Simulation summary

formula	space group	functional	energy for water vapour to drive off HF [eV per HF]
LaZrF7	P21	PBE0	0.40